Computed values

SevenNet-l3i5 (machine-learned potential) gives Na2NbO4Zn in P-6m2, #187 a lowest zone-center optical phonon frequency (negative if imaginary) of 40.43 cm^-1.
PBEsol predicts that a sheet of TaSe2 has a lowest zone-center optical phonon frequency (negative if imaginary) of 152.4 cm^-1.
PET-OMat-S+D3(BJ) (machine-learned potential) predicts that NbAs in I41md (+3% uniaxial strain along [100]) has a lowest zone-center optical phonon frequency (negative if imaginary) of 147.3 cm^-1.
PBE+U predicts that PbSSeZn in P3m1, #156 has a lowest zone-center optical phonon frequency (negative if imaginary) of 27.79 cm^-1 and a relative permittivity ε_r (electronic contribution, averaged over directions) of 7.407.